* Rb2CdI2Cl2 (I4/mmm): WC (remark: doubtful: it includes the strain energy of another functional's geometry) energy relative to the composition-weighted average of Rb2CdCl4 and Rb2CdI4 in their I4/mmm forms -30.47 meV per atom